First-principles data

the triclinic ZnK4SeS2(10-1) surface (No. 2) was studied in DFT (r2SCAN), where its surface energy per unit area equals 0.25 J m⁻².

Within r2SCAN+rVV10, the (001) surface of CrMoSe4 (Pm) is found to have a surface energy per unit area of 0.19 J m⁻².

the rhombohedral Pt4Ge3Sb2Te3(02-21) surface (No. 146) was studied in r2SCAN+rVV10 (remark: may be polar), where its surface energy per unit area equals 1.28 J m⁻².

Within r2SCAN+rVV10, the cubic Sc3PS3(100) surface (No. 221) is found to have a surface energy per unit area of 0.80 J m⁻².